First-principles data

With HISS, we obtain for a (100) slab of SrCuO2 [Cmcm] (7.2 Å thin film) a density of states within about 0.2 eV of the Fermi level of 0.219 states/eV per atom.
With r2SCAN meta-GGA, we obtain for Sr2CaAg3 [P-3m1] a formation energy of -0.2 eV per atom.
With DFT (PBEsol), we obtain for the point defect Ca_{Pt}^{0} in Ca2Pt3Cu [R-3m] (24-atom supercell, referenced to the pure elements) a formation energy of 2.2 eV.
Calculations on a two-dimensional (2D) nanosheet of WSnS4 [Pmmn] (number of layers: 2) with r2SCAN+rVV10+SOC yield a density of states within about 0.2 eV of the Fermi level of 0.257 states/eV per atom.